Simulation summary

rev-vdW-DF2//r²SCAN+rVV10 predicts that GaN(0001) (initially 0.75 ML NH2 + 0.25 ML NH3 filling the Ga top sites) with 2.9 F atoms per nm² in place of NH2 (surface area of 1.05 nm² per cell) (remark: the polar slab has an unscreened field) has a shift of the vacuum level from the unmodified surface (against the potential deep in the slab) of 0.44 eV.